First-principles data

Q: What does r²SCAN+rVV10 give for Ca1 In1 P1 (space group P4/nmm, #129)?
A: The average QTAIM atomic volume of Ca is 14.2 Å^3, the average QTAIM atomic volume of In is 28.3 Å^3 and the average QTAIM atomic volume of P is 33.7 Å^3.

Q: What does r²SCAN+rVV10 give for C19H15O2P (space group P-1)?
A: The average QTAIM atomic volume of C is 10.9 Å^3, the average QTAIM atomic volume of H is 6.4 Å^3, the average QTAIM atomic volume of P is 16.3 Å^3 and the average QTAIM atomic volume of O is 16.6 Å^3.

Q: What does r2SCAN give for tungsten bronze Ba$_{3}$TiNb$_{4}$O$_{15}$?
A: The average QTAIM atomic volume of Ba is 22.5 Å^3, the average QTAIM atomic volume of Ti is 7.0 Å^3, the average QTAIM atomic volume of Nb is 9.1 Å^3 and the average QTAIM atomic volume of O is 13.8 Å^3.

Q: What does r2SCAN give for DyCuCd (space group P-62m)?
A: The average QTAIM atomic volume of Dy is 18.0 Å^3, the average QTAIM atomic volume of Cu is 20.0 Å^3 and the average QTAIM atomic volume of Cd is 23.3 Å^3.

Q: What does r2SCAN give for Co2 Ge2 La3 (space group Immm, #71)?
A: The average QTAIM atomic volume of La is 24.5 Å^3, the average QTAIM atomic volume of Co is 18.3 Å^3 and the average QTAIM atomic volume of Ge is 28.4 Å^3.

Task: estimate the r²SCAN+U result for SrVO3 (space group I4/mcm).
Answer: average QTAIM atomic volume of Sr 15.1 Å^3, average QTAIM atomic volume of V 6.7 Å^3 and average QTAIM atomic volume of O 11.9 Å^3

Task: estimate the r2SCAN result for Ag2 La2 Zn3 (space group C2/m, #12).
Answer: average QTAIM atomic volume of La 24.0 Å^3, average QTAIM atomic volume of Ag 24.0 Å^3 and average QTAIM atomic volume of Zn 19.0 Å^3

Task: estimate the r2SCAN result for Fe3 Ni1 Si1 (space group P2$_{1}$3, #198).
Answer: average QTAIM atomic volume of Fe 11.2 Å^3, average QTAIM atomic volume of Ni 11.9 Å^3 and average QTAIM atomic volume of Si 12.2 Å^3

Q: What does r2SCAN give for C3 Ga3 Mo2 Y4 (space group C2/c, #15)?
A: The average QTAIM atomic volume of Y is 15.0 Å^3, the average QTAIM atomic volume of Mo is 15.9 Å^3, the average QTAIM atomic volume of Ga is 24.2 Å^3 and the average QTAIM atomic volume of C is 14.6 Å^3.

Q: What does r2SCAN give for As4 Mg1 Ni6 (space group P-6m2, #187)?
A: The average QTAIM atomic volume of Mg is 5.9 Å^3, the average QTAIM atomic volume of Ni is 11.7 Å^3 and the average QTAIM atomic volume of As is 17.6 Å^3.

Q: What does r2SCAN give for B1 Co2 Ge1 Y1 (space group I4mm, #107)?
A: The average QTAIM atomic volume of Y is 14.0 Å^3, the average QTAIM atomic volume of Co is 12.4 Å^3, the average QTAIM atomic volume of Ge is 17.8 Å^3 and the average QTAIM atomic volume of B is 10.8 Å^3.

Q: What does r²SCAN+rVV10 give for As4 Sn2 Sr3 (space group C2/c, #15)?
A: The average QTAIM atomic volume of Sr is 20.8 Å^3, the average QTAIM atomic volume of Sn is 24.8 Å^3 and the average QTAIM atomic volume of As is 39.3 Å^3.

Q: What does r2SCAN give for Ir4 Sc3 Ta1 (space group I4/mmm, #139)?
A: The average QTAIM atomic volume of Sc is 9.4 Å^3, the average QTAIM atomic volume of Ta is 13.0 Å^3 and the average QTAIM atomic volume of Ir is 22.8 Å^3.

Q: What does r2SCAN give for MnPtCuZn (space group F-43m)?
A: The average QTAIM atomic volume of Mn is 10.6 Å^3, the average QTAIM atomic volume of Pt is 20.7 Å^3, the average QTAIM atomic volume of Cu is 12.6 Å^3 and the average QTAIM atomic volume of Zn is 11.4 Å^3.

Q: What does r2SCAN give for Ni3 Pt1 Y4 (space group Pmm2, #25)?
A: The average QTAIM atomic volume of Y is 16.5 Å^3, the average QTAIM atomic volume of Ni is 23.3 Å^3 and the average QTAIM atomic volume of Pt is 29.5 Å^3.

Task: estimate the r²SCAN+rVV10 result for Bi4 Cu1 La2 (space group P-4m2, #115).
Answer: average QTAIM atomic volume of La 23.8 Å^3, average QTAIM atomic volume of Cu 16.6 Å^3 and average QTAIM atomic volume of Bi 35.6 Å^3